Simulation summary

r²SCAN run on TaWB2 (211) [C2/m] (remark: on (211), next to Ta and W, at a higher saddle than the lowest, with the bond at 1.22 Å) finished: ETS for N2 dissociation in r2SCAN = 0.62 eV
r²SCAN run on La4GaTe3 (100) [Pm-3m] (remark: on the La2GaTe side of (100), next to Ga and La, at a higher saddle than the lowest, with the bond at 1.92 Å) finished: ETS for N2 dissociation in r2SCAN = 0.15 eV
r²SCAN run on HfMoCo2Si2 (102) [Pmc2_1] (remark: on the HfSi side of (102), next to Co, Hf and Si, at a higher saddle than the lowest, with the bond at 1.87 Å) finished: ETS for N2 dissociation in r2SCAN = 0.12 eV